First-principles data

gaseous ZrCp(NMe2)3 (name: (cyclopentadienyl)tris(dimethylamido)zirconium) was studied in binary-encounter-Bethe (BEB) theory on G0W0 levels//ωB97X-D3(BJ) (remark: not checked against measurements), where its total EI cross section (8 eV) equals 0.163 Å², its total EI cross section (10 eV) equals 1.76 Å², its total EI cross section (12 eV) equals 3.96 Å², its total EI cross section (15 eV) equals 8.54 Å², its total EI cross section (20 eV) equals 18.2 Å² and its total EI cross section (30 eV) equals 31.8 Å².

Within HISS, a Ge dangling bond with mixed back-bonding (two Si, one Ge) near SiO2-covered relaxed Si0.5Ge0.5(001) (1.4 Å into the Si0.5Ge0.5 from interface 1, total charge 0, reaction: Ge-Cl + H2O → Ge-OH + HCl) (remark: one path at one site in one model; not checked against measurements) is found to have an initial-state energy relative to the isolated neutral passivated site and gas-phase H2O of 0.22 eV and an energy of the final state with respect to the neutral passivated site alone and a free H2O molecule of 1.01 eV.

the reaction 2 Ni(CH2CHCH2)Cp(g) + 7 Al(C2H5)3(g) → Ni2Al3(s) + 2 Al(CH2CHCH2)(C2H5)2(g) + 2 AlCp(g) + 17 C2H4(g) + 17/2 H2(g) was studied in ωB97M(2) with measured sublimation enthalpies and rev-vdW-DF2's formation energy of the solid (remark: the same calculation in ωB97M-V missed its lab check), where its ΔH_r at 298 K equals 13.94 eV.

the reaction Co(tmeda)Cl2* → Co(tmeda)Cl* + Cl* on Co(0001) (tmeda: tetramethylethylenediamine) was studied in harmonic transition-state theory on r2SCAN+rVV10//rev-vdW-DF2 (remark: the same calculation in rev-vdW-DF2 missed its lab check on barriers; a bond is so stretched that an adsorbate may be little more than its pieces; the path may not begin at the reactant's pose; it probably has a faster way to split; no saddle was found on the path; further bonds break past the saddle), where its log₁₀ of the forward rate constant k_f (s⁻¹) at 200 °C equals 11.2, its log₁₀ of the forward rate constant k_f (s⁻¹) at 300 °C equals 11.7 and its log₁₀ of the forward rate constant k_f (s⁻¹) at 400 °C equals 12.0.

Within RPBE//r2SCAN+rVV10, the etch step (*Si)3CH + CF3(g) → (*Si)3C• + CHF3(g) (CF3• taking H) on 4H-SiC(000-1) with a single hydrogen atom chemisorbed on each first-layer C atom (lateral cell size: 0.98 nm²) (remark: r2SCAN+rVV10 missed its lab check on barriers; on the hexagonally stacked one of this polytype's two terraces; semilocal DFT tends to lower or remove radicals' barriers) is found to have an E_a (from the adsorbed state) of 0.17 eV, a transition-state energy relative to the separated reactants of 0.27 eV, an energy barrier for the back reaction from the adsorbed product complex of 0.59 eV and a max(E_later − E_earlier) over all pairs of states on the reaction pathway, desorption included of 0.27 eV.

A Zn atom (bonded to 4 O; 3.86 Å from the defect) at interstitial H (charge -1; as a hydroxyl; nearest metals Zn at 2.2 Å, Zn at 2.3 Å, Zn at 2.4 Å, Zn at 2.5 Å and Zn at 2.8 Å) in amorphous Ga-Zn-O with Ga:Zn = 1:1 was studied in HSE06 on r2SCAN geometries (remark: such values missed their lab check; a learned potential made the glass; metals trap two of the electrons; includes a lasting rearrangement of the glass), where its ⁶⁷Zn C_Q equals -18.6 MHz.

Within r2SCAN meta-GGA, Na on Mg's site next to Ti on Mg's site in MgO (space group Fm-3m) (in its lowest form at each charge) (remark: not checked against measurements) is found to have a defect relaxation volume for q = 0 of 5.9 Å^3.

Within DD-RSH-CAM, Ag replacing Mg in Zn3MgSe4 (space group P-43m, #215) (chemically ordered alloy) (remark: this method missed its lab check on levels) is found to have a zero-phonon line energy E_ZPL for capture of an electron by the defect with charge 0 of 2.53 eV, a Franck–Condon relaxation energy on electron trapping by the 0 charge state of 0.26 eV, an average phonon energy for electron capture in charge state 0 of 21 meV, a Huang–Rhys factor S (lower bound, electron capture, q = 0) of 12.2, a classical electron capture barrier ΔE_b (initial charge 0) of 4.99 eV and a peak emission energy E_em for electron capture at charge 0 (if radiative) of 2.28 eV.

Within rev-vdW-DF2, gaseous Ga(C5H15N2Si)3 (C5H15N2Si has SMILES CN(C)[N-][Si](C)(C)C) (from the P-1 structure with 4 formula units per primitive unit cell, hypothetical, modelled on the In analogue's crystal packing) is found to have a total dipole moment of 1.88 D and a mean Ga-N bond length of 1.896 Å.

Within DFT (PBEsol), the (13 11 -1) surface of Rh (space group Fm-3m) (unreconstructed, vicinal to (110)) (remark: not checked against measurements) is found to have a specific surface energy of 2.94 J/m^2.

Within transition-state theory on HSE06-D3(BJ)//r2SCAN+rVV10, the reaction O-AlMe(OiPr)* + H2 → O-AlH(OiPr)* + CH4 (co-reactant's ligand exchange; following O-H* + AlMe2(OiPr) → O-AlMe(OiPr)* + CH4; the grafted Al is bonded to one O and one OH of the surface) on α-cristobalite SiO2(101) with 4.9 single silanols per nm² (1.63 nm² cell) (remark: r2SCAN+rVV10 missed its lab check on barriers) is found to have a log10 of the barrier-crossing rate in s⁻¹ per vacant site from the gas phase at 100 °C and 1 Torr of -22.5, a log10 of the barrier-crossing rate in s⁻¹ per vacant site from the gas phase at 200 °C and 1 Torr of -17.0, a log10 of the barrier-crossing rate in s⁻¹ per vacant site from the gas phase at 300 °C and 1 Torr of -13.5 and a log10 of the barrier-crossing rate in s⁻¹ per vacant site from the gas phase at 400 °C and 1 Torr of -11.0.

Within r2SCAN with half a core hole, an O atom (neighbours Ga at 1.93 Å (which has 4 O), In at 2.11 Å (5 O), In at 2.20 Å (5 O)) in amorphous InGaZnO4 (cooled at 3 K/ps) (defect-free, quenched sample 6, 1 eV broadening, energy scale calibrated to ZnO's measured peak) (remark: such values missed their lab check; a learned potential made the glass) is found to have an oxygen K-edge photoabsorption onset (defined by σ reaching 0.25 Mb) of 531.10 eV, a centroid energy of the O K-edge absorption spectrum between 528 and 548 eV of 538.68 eV, a photon energy of the 1st of 5 absorption maxima at the oxygen K edge of 532.6 eV, a hν at the 2nd of 5 O K-edge absorption maxima of 535.0 eV, a hν at O K-edge XAS peak 3 of 5 of 537.7 eV and a position of the 4th of 5 absorption peaks at the O K edge of 539.6 eV.

A defect pair of a monovacancy and substitutional As in diamond-cubic germanium (most stable geometry for each charge state) was studied in DD-r2SCAN (remark: the spin is unsure), where its Ω_rel for q = -1 with E_F at the valence-band maximum equals -15.8 Å^3, its ΔV_rel (q = -1, E_F = E_C) equals -23.5 Å^3, its rate of change of the formation energy with equibiaxial tensile strain in (001), charge -1, Fermi level at the top of the valence band equals 95 meV/%, its rate of change of the formation energy with uniaxial-stress tensile strain along [110], q = -1, Fermi energy at the valence band edge, lowest value over orientations equals 14 meV/% and its max ∂E_form/∂ε for [110] uniaxial stress, tension positive, maximum taken over orientations, charge state q = -1, ε_F = VBM equals 79 meV/%.

An O atom (bonded to 1 In and 2 Ga; 2.23 Å from the defect) at an O vacancy with one H 2.7 Å away (charge -1; as H on metal; the missing O was bonded to 1 In and 2 Ga; the metals nearest to the vacant site are Ga at 0.8 Å, In at 2.3 Å, Ga at 2.8 Å, Ga at 3.2 Å and Ga at 3.5 Å) in amorphous In-Ga-O with In:Ga = 1:2 was studied in r2SCAN meta-GGA (remark: not checked against measurements; a learned potential made the glass; metals trap two of the electrons, and in HSE06 such forms are almost never as stable as charge +1; without the cell's charged background, about 0.2 eV higher per unit of positive charge; with the core hole its sign may differ), where its ΔE_B(O 1s, initial state) with respect to the pristine-film O average equals -0.24 eV and its O 1s binding energy shift without final-state effects, relative to the same atom in the absence of the defect equals 0.31 eV.

Within r2SCAN+rVV10, the reaction W(CO)6 → W(CO)5* + CO* (dissociative adsorption) on bare TiN(100) (1.16 nm² cell) (remark: its electronic state is in doubt; the saddle covers only a later part of the step; the saddle may be that of another motion) is found to have a TS bond length of the W–C bond that is cleaved of 5.83 Å and a lower bound on ν‡ (imaginary mode, absolute value) of 92 cm⁻¹.

Within DD-r2SCAN, C replacing O in ferroelectric orthorhombic hafnium oxide (O site with 3 Hf ligands, mean bond length 2.10 Å, net spin moment 1 μB when the charge is +1 and 0 μB when it is 0, metastable geometry at charge +1) (remark: such values missed their lab check) is found to have an E(q = +1, R_eq of q = 0) − E(q = +1, R_eq of q = +1) of 1.20 eV, a dimensionless Huang–Rhys coupling constant S for the defect relaxing in charge state +1 from its charge 0 geometry of 34, an effective phonon energy at charge +1, +1/0 configuration coordinate of 30 meV, an E(q = 0, R_eq of q = +1) − E(q = 0, R_eq of q = 0) of 1.14 eV, a dimensionless Huang–Rhys coupling constant S for the defect relaxing in charge state 0 from its charge +1 geometry of 34 and an effective phonon energy at charge 0, +1/0 configuration coordinate of 28 meV.

A Ga atom (bonded to 4 O and 1 H; to 4 O without the defect; 1.85 Å from the defect) at interstitial H (charge -1; as H on metal; nearest metals Ga at 1.6 Å, Ga at 1.8 Å, Ga at 2.8 Å, Ga at 2.8 Å and Ga at 3.0 Å) in non-crystalline Ga2O3 was studied in r2SCAN meta-GGA (remark: such values missed their lab check; a learned potential made the glass; usually not the lowest form at this charge; includes a lasting rearrangement of the glass), where its ⁷¹Ga QCC (C_Q) equals 14.6 MHz and its EFG asymmetry parameter η equals 0.75.

The etch step (*Si)GeH2Cl + H2O(g) → *SiH + GeH2Cl(OH)(g) (H2O breaking the last Ge-Si back bond) on Si(111), with one H on each top Si atom (1.15 nm² cell) was studied in transition-state theory on r2SCAN+rVV10 (remark: this method missed its lab check on barriers; a lower path may exist), where its log₁₀ of the barrier-crossing rate (s⁻¹ per free site) from the gas phase at 25 °C and 1 Torr equals -23.5, its log₁₀ of the barrier-crossing rate (s⁻¹ per free site) from the gas phase at 250 °C and 1 Torr equals -12.6, its log₁₀ of the barrier-crossing rate (s⁻¹ per free site) from the gas phase at 600 °C and 1 Torr equals -6.6, its log10(k/s⁻¹) for barrier crossing from the adsorbed state at 25 °C equals -18.4 and its log10(k/s⁻¹) for barrier crossing from the adsorbed state at 250 °C equals -6.2.

Within r2SCAN+rVV10, the clean rutile GeO2(110) surface after O → 2 Cl exchange at 3.7 O sites per nm² (in-plane supercell area: 1.07 nm2) (remark: sensitive to the slab's thickness) is found to have a broken back-bond count per simulation cell of 0.

Interstitial Hf in boron nitride (space group F-43m, #216) (at the lowest point of the migration energy curve) was studied in r2SCAN meta-GGA (remark: not checked against measurements), where its lowest eigenvalue of the elastic dipole tensor in charge state +4, with the Fermi level at the VBM (positive for lattice expansion) equals 59.4 eV, its intermediate principal double-force moment of the defect (elastic dipole, positive = expansive), charge +4, Fermi level at the top of the valence band equals 61.5 eV and its largest principal elastic dipole component, q = +4, Fermi level referenced to and set at the VBM (positive sign for lattice dilation) equals 61.5 eV.

Within r2SCAN meta-GGA, an O atom (bonded to 1 In, 2 Ga and 1 Zn; 3.35 Å from the defect) at an O vacancy (charge +2; the missing O was bonded to 1 In, 1 Ga and 1 Zn; nearest metals In at 2.1 Å, Ga at 2.1 Å, Zn at 2.4 Å, In at 3.2 Å and Ga at 3.3 Å) in amorphous In-Ga-Zn-O (In:Ga:Zn = 3:1:1) (remark: such values missed their lab check; a learned potential made the glass; the sign means little, as η is near 1) is found to have a nuclear quadrupole coupling constant C_Q of ¹⁷O of 1.91 MHz and an EFG asymmetry parameter η of 0.95.

a Ga vacancy with added 3 H near the interface of SiO2 on the polar faces of GaN (depth 3.3 Å in the GaN, Ga-polar (0001) face against SiO2, interface 1) was studied in HSE06 hybrid DFT (remark: one site in one model), where its net spin moment, q = +1 equals 1 μ_B and its largest Hirshfeld atomic magnetic moment, on N, in charge state +1 equals 0.73 μ_B.

The recoil ejection of Al from the surface of reconstructed variant of F-bearing amorphous Al2O3 (Al kicked along the outward surface normal, bonded by 3 Al-O and 1 Al-F bonds, 2.74 Å beneath the topmost atom, 1.11 nm² supercell, T = 0 K) was studied in r2SCAN meta-GGA (remark: not checked against measurements; a learned potential made the glass), where its single-point removal energy of neutral Al with no geometry optimization equals 17.13 eV.

An O atom (bonded to 1 Zr at 1.90 Å and 1 Hf at 1.96 Å with an angle of 155°; 3.6 Å from the defect's centre; 1.3 Å into the amorphous Hf0.5Zr0.5O2 from the interface) at an O vacancy (charge 0; 2.7 Å into the amorphous Hf0.5Zr0.5O2 from the interface) in a stack of amorphous Hf0.5Zr0.5O2 on amorphous SiO2 was studied in r2SCAN ΔSCF on HSE06 geometries (remark: atoms' shifts narrowly missed their lab check; one small model of the interface), where its O 1s core-level shift (CLS) referenced to the same atom in the defect-free cell equals 0.21 eV.

Within DD-RSH-CAM, interstitial K in galena (lead sulfide) is found to have a minimum K–S interatomic distance in charge state +1 of 2.87 Å.

Within HSE06 (relaxed in HSE06), interstitial H in amorphous In-Hf-Zn-O with an In:Hf:Zn atomic ratio of 3:1:2 (realization no. 3 of the 145-atom cell) (remark: a learned potential made the glass; not checked against measurements; the RPA puts such levels lower in energy) is found to have a conduction band minimum minus the (+1/-1) transition level from the lowest formation energy over sites in each charge state (only the hydride included for -1) of -0.65 eV and a trap depth below E_C of the (+1/-1) level, with the energetically preferred site taken for each charge of -0.32 eV.

Mn-doped Ir(111)/bcc Ta(110) coincidence interface (area per solute 0.77 nm², surface cell ratio 6:5, relative rotation 19.5°, residual Ta strain 0.8% / -1.3%) was studied in RPBE (remark: the same calculation in r2SCAN missed its lab check; an idealized interface, with no sites tried inside the Ta; the conductor would break within itself first), where its free-surface minus interface segregation energy per solute atom (Rice-Wang, negative = embrittling), with the solute on the Ir fracture surface equals -0.22 eV.

Within DFT (PBEsol), polar orthorhombic ZrO2 (space group Pca2_1) with 6.25% of the cations replaced by La and 6.25% by Ta (film orientation (001), biaxial strain +2%, one Zr28La2Ta2O64 SQS, switching path: uniform, via tetragonal) (remark: not checked against measurements; probably an upper bound; the tetragonal structure is distorted) is found to have an energy barrier to polarisation reversal, ΔE_b of 14.9 meV per formula unit.

Within HSE06 hybrid DFT, a defect pair of substitutional O and substitutional B in cubic diamond (carbon) (most stable geometry for each charge state) is found to have a ΔE_f (q = 0) at a hydrostatic volume change ΔV/V_0 = -1.5% of 166 meV, a ΔE_f (q = 0) at a hydrostatic volume change ΔV/V_0 = +1.5% of -165 meV, an E_f(ε) − E_f(0) for charge state q = 0, biaxial strain ε = -2% in the (001) plane, most favorable orientation of 299 meV, an E_f(ε) − E_f(0) for charge state q = 0, biaxial strain ε = +2% in the (001) plane, most favorable orientation of -444 meV, a change in defect formation energy at -1% strain under uniaxial stress along [110] for charge state 0, most favorable orientation of 16 meV and a change in defect formation energy at +1% strain under uniaxial stress along [110] for charge state 0, most favorable orientation of -194 meV.

H2O2* → 2 OH* on PF3-precovered Ir(111) (2.9 PF3/nm²) (periodic surface cell of 1.03 square nanometres) was studied in RPBE//rev-vdW-DF2 (remark: not checked against measurements), where its ΔE of reaction with adsorbates at infinite separation equals -1.88 eV.

Cleavage fracture on a (100) plane decorated with Ru_Mo substitutional defects in molybdenum (space group Im-3m, #229) (2.52 Ru atoms/nm² (1 per 4 primitive surface cells), charge-neutral supercell, cleaved between atomic layers 1.58 Å apart) was studied in r2SCAN meta-GGA (remark: r2SCAN probably overstates the clean faces' magnetism), where its unrelaxed W_sep at large separation equals 7.099 J/m^2.

Within RPBE on rescaled r2SCAN geometries, a free-standing 0.98 nm thick (100) film of Nb3Al (space group Pm-3n) (7 atomic layers, both faces Al/Nb-terminated, 300 K, current along the less conductive in-plane <100> axis) (remark: not checked against measurements; functionals differ widely on its moments) is found to have a ballistic conductance per unit width at E − E_F = -0.2 eV of 6.00 G₀/nm, a ballistic conductance per unit width at E − E_F = -0.1 eV of 6.03 G₀/nm, a ballistic conductance per unit width at E − E_F = +0.1 eV of 4.77 G₀/nm and a ballistic conductance per unit width at E − E_F = +0.2 eV of 4.73 G₀/nm.